crystal  symmetry  theory  width of hyperbolic range [eV]  mean interband ε2 from 800 to 2500 nm
monoclinic Au₂InMg  P2/m  r²SCAN  0.00  47
rhombohedral InMg₂Pd₄Y  R3̄m  r²SCAN  0.00  29
ScPt2Zn2Ga2  R-3m  r²SCAN  0.00  31
rhombohedral In₂Sn₅  R3̄m  r²SCAN  0.00  61
YbCoIn5  P4/mmm  r²SCAN  0.00  46
tetragonal AgFe₄Pt₅  P4/mmm  r²SCAN  0.00  25
CaPdAuGe2  I-4m2  r²SCAN  0.00  20
YMnAl5  P4/mmm  r²SCAN  0.00  41
hexagonal BiC₂SnY₄  P6̄m2  r²SCAN  0.26  17
tetragonal Al₄Cu₃La₂Pd  P4̄m2  r²SCAN  0.00  34
La5CoAu2  Pbam  r²SCAN  0.00  42
rhombohedral Ni₆PZn  R3̄m  r²SCAN  0.00  42
hexagonal AsCHfTa  P6₃mc  r²SCAN  0.00  38
Ca2Ir4Ge3Si  P-4m2  r²SCAN  0.00  37
orthorhombic PtZnZr₂  Amm2  r²SCAN  0.00  42
Nb3Au2  I4/mmm  r²SCAN  0.00  44
orthorhombic Al₆La₅Y  Immm  r²SCAN  0.00  36
InGa6Sn  Amm2  r²SCAN  0.00  82
tetragonal Al₈Pd₄Sr  I4/mmm  r²SCAN  0.00  37
monoclinic ordered AgGa₀.₂₅Al₀.₇₅  C2/m  r²SCAN  0.00  44
tetragonal LaPtRhSn₂  P4/nmm  r²SCAN  0.00  35
Ca2Ir3PdSi4  P-4m2  r²SCAN  0.00  49
MgCuGe  I4/mmm  r²SCAN  0.00  38
tetragonal Ir₄Y₅Zn  P4/mmm  r²SCAN  0.00  50